Simulation summary

CsCl-type NiAl(110) / about 10 Å of melt-quenched W2C / CsCl-type NiAl(110) junction, the lowest in energy of 3 small samples, listed from the bottom up, close-packed rows parallel
functional: PBEsol + Landauer transport
remark: the same calculation in r2SCAN missed its lab check on sharp joins of pure metals; a learned potential made the glass; the film is partly ordered
resistance-area product: 2.76 fΩ m²
average reflection probability R: 74.3 %
conductance per area from the Landauer formula: 0.2691 ×10¹⁵ S/m²

Si3Ge (P-4m2) with Te on 2.08% of the Si sites (7.5×10²⁰ cm⁻³), ordered alloy, periodic array of neutral dopants, site beside 2 Si and 2 Ge, at the undoped r2SCAN lattice, site symmetry mm2, no spin-orbit coupling
functional: LAK on r2SCAN geometries
remark: not checked against measurements
calculated Eg (undoped host): 0.929 eV